Calculations on an excess helium atom in a-Ta₂N (in one cell, at the highest saddle of the easiest endless path, with nearby atoms Ta 1.91, Ta 1.95, N 2.13, Ta 2.21 Å away) with DFT-r2SCAN (remark: a learned potential made the glass; no mode is imaginary here, as the unstable one also moves the host) yield a frequency of the lowest of three localized He vibrations with the host held fixed of 400 cm^-1, a He local vibrational mode (LVM) frequency (middle of three, fixed host) of 544 cm^-1 and a He vib. freq. (highest of 3, fixed host) of 773 cm^-1.

Calculations on Si on In's site next to interstitial O in bixbyite In2O3 (Ia-3) (charge -1, C1 symmetry, atom: the defect's Si, with 4 O as neighbours) with DFT-r2SCAN (remark: further local modes may be missing) yield an Einstein wavenumber ν̃_E in the stiffest direction with the remaining atoms held fixed of 668 cm^-1, a single-atom vibrational frequency along the axis of intermediate stiffness with all other atoms frozen of 625 cm^-1 and a single-atom vibrational frequency in the softest direction with all other atoms frozen of 595 cm^-1.

With harmonic transition-state theory on rev-vdW-DF2, we obtain for SiHCl₃* → SiHCl₂* + Cl* on O-precovered, Si-terminated tetragonal MoSi₂(112) (12.1 O/nm²) (cell cross-section 1.24 nm^2) (remark: this method missed its lab check on clean surfaces' barriers; the surface itself rearranges; the layer has a lower arrangement that the search missed; may include a further rebuilding of the surface; the barrier may be too low, as DFT didn't follow the whole path) a log10(kf/s⁻¹) at 200 °C of -0.7, a log10(kf/s⁻¹) at 300 °C of 1.6, a log10(kf/s⁻¹) at 400 °C of 3.2 and a base-10 logarithm of the per-site reverse rate constant in s⁻¹ at 300 °C and unit coverages of 1.2.

Calculations on the etch step CH2F2(g) → CH2F (on 1 La and 1 O) + F (on 3 La), with the surface's La-O formed (CH2F2 breaking its C-F bond) on hexagonal La₂O₃(0001) surface, bare (supercell cross-section 1.20 nm²) with rev-vdW-DF2//r²SCAN+rVV10 (remark: not checked against measurements; a lower path may exist) yield a reaction barrier measured from the adsorbed initial state of 1.90 eV, a relative TS energy (separated reactants = 0) of 1.56 eV, a reverse barrier of 3.29 eV and a ΔE‡_overall (maximum of Ej − Ei with state j after state i) of 1.90 eV.

Calculations on a surface Ir atom (bonded to 9 Ir, and to C and Ru of the adsorbate; 0.2 Å above the adsorbate-free surface's top heavy atom) beside intact adsorbed RuCp2 on clean Ir(111) surface (surface coverage 0.98 nm⁻²) with r²SCAN on r²SCAN+rVV10 geometries (remark: partly dissociated, with a bond stretched by over 18%; at best metastable, as a reacted form is lower) yield a Bader charge on Ir in the ground state of 0.01 e and a q_Bader(Ir) with the core hole (hole charge included) of -0.14 e.

With r²SCAN+rVV10//rev-vdW-DF2, we obtain for CH3C(CH)NH2 adsorbed on Co/Si-terminated CoSi2(110) (remark: the same calculation in rev-vdW-DF2 missed its lab check) a formation energy (gas-phase references: CH₄, NH₃, H₂) of 2.07 eV.

Calculations on a surface Hf atom (bonded to 4 F and 4 O, and to N of the adsorbate; 2.5 Å below the adsorbate-free surface's top heavy atom) beside intact adsorbed benzotriazole on fluorinated monoclinic HfO₂(1̄11) surface (18.3 F/nm²) (surface coverage 0.76 nm⁻²) with r²SCAN+rVV10 (remark: the surface is metastable, as it has a lower form; a bond of the surface opens) yield a length of the shortest hafnium–fluorine bond of 2.04 Å, a largest bond length d(Hf–F) of 2.25 Å, a length of the shortest hafnium–oxygen bond of 2.10 Å, a largest bond length d(Hf–O) of 2.30 Å and a d(Hf–N_ads) of 2.55 Å.

Calculations on a C atom (bonded to 3 H and N; one of 6 alike) of intact adsorbed HfCp(NMe2)3 on clean Ta(110) surface (surface coverage 0.81 nm⁻²) with RPBE ΔSCF on r²SCAN+rVV10 geometries (remark: its lab check passed, but had no case like this; partly dissociated, with a bond stretched by over 18%) yield a BE(C 1s) relative to the Fermi edge with single-line experimental calibration of 285.68 eV.

With r²SCAN+rVV10, we obtain for the short-circuited Ru(0001)/Pca2_1-Hf₀.₅Zr₀.₅O₂(111)/Ru(0001) heterostructure (6 cation planes thick, ordered alloy, hcp Ru strained to fit the film, abrupt single-domain model, polarization counted from cubic fluorite, with Sn in place of all the outermost cations at its top interface, at the top electrode) (remark: this method missed its lab check; includes any change in the interface's bonding) a Φn(P away from electrode) − Φn(P toward electrode) of 0.36 eV and an effective screening length λ of 0.053 Å.

With RPBE, we obtain for Ta at the metal/ceramic-type coincidence boundary joining Rh(111) to the Si-terminated (111) face of 3C-SiC (area per solute 0.75 nm², supercell with 4:3 surface cells, rotation angle 30°, in-plane strains in SiC of 0.7% and 0.7%) (remark: the same calculation in r2SCAN missed its lab check; an idealized interface, with no sites tried inside the SiC; the conductor would break within itself first) a free-surface minus interface segregation energy per solute atom (Rice-Wang, negative = embrittling), with the solute on the Rh fracture surface of -0.27 eV.

With DFT-HSE06, we obtain for yttrium on the aluminum site next to the hydrogen interstitial in sapphire (aluminum oxide) (charge 0, spin 1/2, about C1 symmetry, nucleus: O with 4 Al at 1.85 to 1.98 Å and 1 H at 2.06 Å, 2.06 Å from the atom with the most spin) (remark: this charge is never the stable one) a site-projected net spin of p character (PAW sphere) of 0.040 electrons.

With rev-vdW-DF2 on r²SCAN+rVV10 geometries, we obtain for one triplet O2 molecule in amorphous CaMgSi₂O₆ network (most stable site in a single supercell, center 2.24 Å from the nearest unperturbed host atom, shortest guest–host distance d(O–O) = 2.48 Å) (remark: not checked against measurements; a learned potential made the glass; the search can miss sites where the gas takes an electron or reacts) an E(host + dissolved gas) − E(host) − E(free gas) of 0.42 eV.

With DFT-r2SCAN, we obtain for an O atom (bonded to 2 In and 2 Zn; 3.87 Å from the defect) at two interstitial H from a split H2 (charge 0; as one H on metal and a hydroxyl; the metals nearest to either H are Zn at 1.7 Å, In at 2.1 Å, Zn at 2.5 Å, Zn at 2.5 Å and In at 2.7 Å) in amorphous InGaZnO4 (cooled at 270 K/ps) (remark: such values missed their lab check; a learned potential made the glass) a C_Q(¹⁷O) of 3.34 MHz and an EFG asymmetry parameter η of 0.32.

Calculations on gaseous BH2(NHtBu) (name: (tert-butylamino)borane) with binary-encounter-Bethe (BEB) theory on G0W0 levels//ωB97X-D3(BJ) (remark: not checked against measurements) yield a Maxwell-averaged electron ionisation rate coefficient ⟨σv⟩ at Te = 2 eV of 2.5e-16 m³/s, a Maxwell-averaged electron ionisation rate coefficient ⟨σv⟩ at Te = 3 eV of 2.5e-15 m³/s, a Maxwell-averaged electron ionisation rate coefficient ⟨σv⟩ at Te = 5 eV of 1.9e-14 m³/s and a Maxwell-averaged electron ionisation rate coefficient ⟨σv⟩ at Te = 10 eV of 1.1e-13 m³/s.

Calculations on Be-doped layered hexagonal ZnO (8.33% of cation sites, layers held flat) (epitaxial constraint: wurtzite-phase (0001), biaxial strain -3%, single quasirandom configuration, Zn₄₄Be₄O₄₈) with HSE06 on r²SCAN+rVV10 geometries (remark: this method missed its lab check) yield a calculated bandgap (counting any defect levels) of 2.67 eV.

Calculations on the gas-phase dissociation Ti(NMe2)3(OSiH3) → Ti(NMe2)3 + SiH3O with PBE0-D3(BJ)//ωB97X-D3(BJ) (remark: not checked against measurements) yield a D_0 of 5.21 eV.

With DFT-r2SCAN, we obtain for antipolar Pbca-HfO₂ with 6.25% of the host cations replaced by lanthanum and 1.56% of the oxygen sites left vacant to compensate (epitaxially strained to the (001) plane of the polar phase at +3% biaxial strain, in its own lowest-energy orientation, single Hf₃₀La₂O₆₃ SQS) (remark: not checked against measurements) a shortest cell edge in the pseudocubic setting of 4.927 Å, an intermediate edge length of the pseudocubic cell of 5.208 Å and a longest pseudocubic lattice constant of 5.439 Å.

With DFT-r2SCAN, we obtain for CoAl (Pm-3m) (under a constant hydrostatic pressure of 8 GPa) a lattice parameter a of 2.785 Å. Experiment gives CoAl (CsCl type, Pm-3m) at ambient pressure a = 2.86 Å.

Calculations on magnesium on the gallium site next to oxygen on the phosphorus site in zinc blende gallium phosphide (charge -2, atom: O with 2 Ga at 1.90 Å and 1 Mg at 1.98 Å, part of the defect) with HSE06 ΔSCF on r²SCAN geometries (remark: such values missed their lab check; one k-point can split like atoms by about 0.3 eV) yield an O 1s core-level shift with respect to O_P in the +1 charge state of -1.78 eV.

With DFT-HSE06, we obtain for Ga_As near the HfO₂/GaAs(110) interface (7.3 Å into the GaAs from interface 1, the upper (110) face of GaAs against HfO₂, site bonded to 4 Ga) (remark: one site in one model) a net spin magnetic moment in charge state -2 of 0.00 μB, a shortest bond length of the Ga atom, to Ga, charge state -2 of 2.370 Å and an IAO atomic charge of Ga for the defect in charge state -2 of -0.39 e.

Calculations on the dissociation of adsorbed HCHO into adsorbed HCO and H on Ru(0001) at an EtCp precoverage of 1.9 nm⁻² (cell cross-section 1.59 nm^2) with harmonic transition-state theory on rev-vdW-DF2 (remark: this method missed its lab check on clean surfaces' barriers) yield a log10(kf/s⁻¹) at 200 °C of 12.7, a log10(kf/s⁻¹) at 300 °C of 12.8 and a log10(kf/s⁻¹) at 400 °C of 12.9.

With ωB97M-V/SMD//B3LYP-D4, we obtain for the first intermediate in the aqueous cleavage of the Si-O bond of Si(OH)F2-OH by two HF (3 further explicit waters, etchant at 1 mol/L, its parts already together, associative path; at this point: adduct) a Wiberg bond index (WBI) for the Si-O bond to the departing group of 0.68, an IAO atomic charge at the Si centre of 2.02 e and a leaving-oxygen IAO charge of -0.87 e.

With DFT-r2SCAN, we obtain for amorphous W₅₀Si₂₀N₃₀ with one added V atom (seeded in the largest open-volume sites and relaxed, site-averaged) (remark: this method missed its lab check; a learned potential made the glass; the glass settled further at some sites; single hops understate the barrier to diffusion) a minimum migration energy for one hop of 1.57 eV and a transition-state solution energy for the easiest hop, relative to bulk vanadium of 0.67 eV.

Calculations on an H atom (of a hydroxyl; nearest O at 0.986 and 2.05 Å; its O has Ga at 1.97 Å (which has 4 O), In at 2.34 Å (5 O), In at 2.64 Å (6 O)) at an O vacancy holding two H (charge +2; as one H on metal and a hydroxyl; the missing O was bonded to 2 In and 2 Ga; nearest metals Ga at 1.8 Å, In at 2.4 Å, Ga at 2.4 Å, In at 2.4 Å and Ga at 3.4 Å) in non-crystalline In-Ga oxide of metal composition In:Ga = 3:1 with DFT-r2SCAN (remark: such values missed their lab check, which had only other elements; a learned potential made the glass) yield a nuclear quadrupole coupling constant C_Q of ²H of 0.237 MHz and an EFG asymmetry parameter η of 0.06.

With HSE06 on r²SCAN geometries, we obtain for heavily thallium-doped ZnO (P63mc, 6.25% of the zinc replaced, 2.6×10²¹ dopant atoms/cm³) (neutral dopants arranged periodically, fixed undoped r2SCAN cell, without spin-orbit interaction) (remark: not checked against measurements; unreliable, as the coarse k-mesh may polarize the carriers falsely; its carriers are neither clearly free nor bound) a valence-band-edge spin splitting ΔEv (minority − majority) of 0.048 eV.

Calculations on Zn on Nb's site in amorphous NbN (mean over sites) with DFT-r2SCAN (remark: not checked against measurements; a learned potential made the glass) yield a substitution energy relative to bulk Zn and bulk Nb of 2.30 eV.

With DD-r²SCAN, we obtain for carbon on the oxygen site next to strontium on the zirconium site in baddeleyite (zirconium dioxide) (ground-state structure at each charge state q) (remark: not checked against measurements) a relaxation volume at charge -1, Fermi level at the top of the valence band of 17.7 Å3 and a trace of the relaxation volume tensor for q = -1, EF at the CBM of 17.4 Å3.

With LC-ωPBE-D3(BJ)/SMD//B3LYP-D4, we obtain for aqueous V-O scission with F⁻ as the etching species (VO(OH)₂-OVO(OH)₂ cluster for V₂O₅) (pathway other than the lowest located, new ligand first coordinates at the metal center, 3 additional waters treated explicitly, 1 molar etchant) (remark: this method missed its lab check; a structure keeps a stray imaginary mode; the metal has fewer neighbors than in many solids, so may react far more easily than its film; the metal may hold too few waters; ωB97M-V's barriers on metals are below measured ones; forms with a further bridge, which can be much lower, were left out) a largest free energy barrier at 25 °C measured from the reactants or any preceding minimum of 44.8 kJ mol⁻¹.

With r²SCAN on HSE06 geometries, we obtain for hafnium on the aluminum site next to sulfur on the nitrogen site in wurtzite aluminum nitride (charge 0, spin 1, about C3v symmetry, nucleus: Hf with 4 N at 2.10 to 2.45 Å and 1 S at 2.40 Å, part of the defect and with the most spin) (remark: hardly checked against measurements for such a metal; the orbital term is left out, and may be large; the isotropic part lacks core polarization) a ¹⁷⁷Hf isotropic hyperfine parameter a_iso of -36.7 MHz and a dipolar ¹⁷⁷Hf hyperfine coupling constant T (A∥ = a_iso + 2T) of 3.56 MHz.

With DFT-PBEsol, we obtain for the band of the antisymmetric C-H stretch of CH3 bonded to Al (8 modes per cell) at the reacting site after the step O-SiMe3* + Al2Me6 → O-Al2Me5* + SiMe4 (earlier: SiMe3(NMe2) binds at O-H and loses NMe2 as HNMe2) on OH-terminated α-cristobalite SiO₂(101) with 4.9 single Si-OH groups per nm² (supercell cross-section 1.6 nm²) (remark: not checked against measurements; the product may have lower forms) an IR band intensity per simulation cell (electric field along the surface normal) of 19 km/mol.

With LAK, we obtain for interstitial hydrogen in a stack of a-HfO₂ and a-SiO₂ between (001)-oriented TiN electrodes, enriched by 1.7 O atoms per nm² (8.5 Å from the electrode's outer plane at interface 1 (with the amorphous HfO2) and 3.7 Å from the boundary between the oxides, in the amorphous HfO2, 8.6×10¹³ per cm²) (remark: one site in one model) a ΔN_Bader of the electrode due to the defect (positive for electrons gained) of -0.42 and a QTAIM atomic charge of H of -0.60 e.

Calculations on osmium on the titanium site in tetragonal STO (I4/mcm) (charge +1, spin 3/2, about C1 symmetry, nucleus: Os with 6 O at 1.93 to 1.96 Å, part of the defect and with the most spin) with PBEsol on HSE06 geometries (remark: transition-metal guests' couplings missed their lab check; much of the isotropic part may be the PAW potential's error; the PAW potential made test molecules' isotropic parts too large; some of the distortion may be the host's own; the orbital term is left out, and may be large; the isotropic part lacks core polarization) yield an A_iso(¹⁸⁹Os) of -191 MHz.